Computed values

Task: estimate the RPBE//r2SCAN+rVV10 result for the etch step (*O)2Si(OH)2 + HF(g) + NH3(g) → (*O)2SiF(OH) + H2O(g) + NH3(g) (HF replacing OH, with NH3 as the proton's relay) on α-quartz SiO2(0001) with 9.7 geminal silanols per nm² (1.44 nm² cell) (remark: r2SCAN+rVV10 missed its lab check on barriers; a barrierless path may exist; a higher saddle may lie on the way; the saddle covers only a later part of the step; the saddle covers only part of the step; the saddle may be that of another motion).
Answer: reverse barrier (from the adsorbed products) 0.46 eV